Computed values

DFT (PBEsol) predicts that RuCo4Si5 (space group P4/mmm) has an a-axis lattice constant of 2.841 angstrom and a unit-cell edge length c of 13.38 angstrom.
HISS predicts that the (100) surface of Ca6GaAl (space group I4/mmm) (10.5 Å film) has an electronic density of states near the Fermi level (within about 0.2 eV) of 0.605 states/eV per atom.